Within r2SCAN on HSE06 geometries, a vacancy of C next to a vacancy of C in C (Fd-3m) (charge 0, spin 1, about C2 symmetry, nucleus: C with 3 C at 1.50 to 1.51 Å, 2.64 Å from the atom with the most spin, mean of 2 alike) (remark: the ground state is unsure; may be spin-contaminated) is found to have a net spin on the atom (in its Voronoi cell) of -0.307 electrons. Within HSE06 on r2SCAN+rVV10 geometries, polar orthorhombic Hf0.5Zr0.5O2 (space group 29) with cation-site Al at 6.25% and compensating O vacancies on 1.56% of the O sublattice ((111) film at -1% biaxial strain, one quasi-random Hf15Zr15Al2O63 cell, uniform polarization reversal with oxygen crossing the cation planes, through Pbcm) (remark: not checked against measurements) is found to have a switching barrier of 163.5 meV per formula unit. Within r2SCAN, an O atom (neighbours Ga at 1.87 Å (which has 4 O), Ga at 1.91 Å (4 O), Ga at 1.93 Å (5 O); 2.3 Å from the defect) at an O vacancy (charge +2; the missing O was bonded to 3 Ga; nearest metals Ga at 2.0 Å, Ga at 2.1 Å, Ga at 2.7 Å, Ga at 3.0 Å and Ga at 3.0 Å) in Ga2O3 in the amorphous state (remark: not checked against measurements; a learned potential made the glass; without the cell's charged background, about 0.2 eV higher per unit of positive charge; with the core hole its sign may differ) is found to have an initial-state O 1s binding-energy shift (relative to its element's mean in the defect-free film) of 0.81 eV and an initial-state O 1s binding-energy shift (relative to the same atom without the defect) of 0.98 eV. CH3I on the Co/Si-terminated (100) surface of CoSi was studied in detailed balance with unit sticking on r2SCAN+rVV10//rev-vdW-DF2 (remark: the same calculation in rev-vdW-DF2 missed its lab check on binding energies; the slab's lower magnetic state isn't used), where its log10 of the desorption rate constant in s⁻¹ (200 °C) equals 3.8, its log10 of the desorption rate constant in s⁻¹ (300 °C) equals 5.7 and its log10 of the desorption rate constant in s⁻¹ (400 °C) equals 7.0.